Computed values

r2SCAN+rVV10 run on OH/a-Al2O3, clean amorphous surface, coverage 0.90 per nm², intact (remark: one small patch, and a learned potential made the glass; a bond of the surface opens) finished: d_min(O_ads-Al_surf) = 1.84 Å, largest change in O-H bond length on adsorption = -0.014 Å
rev-vdW-DF2 run on acac adsorbed on Al-terminated θ-CuAl2(001) precovered with 8.2 O per nm², 1.83 nm² cell, acac: acetylacetonate (remark: the surface itself rearranges; the layer rearranges into a lower form than its reference; the layer has a lower arrangement that the search missed; the search may have missed a lower arrangement of the layer) finished: d_min(O–Al), adsorbate O to surface Al = 1.74 Å, d_min(C–Al), adsorbate C to surface Al = 2.10 Å, largest C-C bond length inside the adsorbate = 1.54 Å, longest carbon-oxygen bond length in the adsorbate = 1.41 Å